Computed values

MnGa₅ in I4/mcm, No. 140, Ge replacing Ga (Ge_Ga) (9-fold site), site fraction 1/20 by MACE-MPA-0 (machine-learned potential) → substitution energy 0.20 eV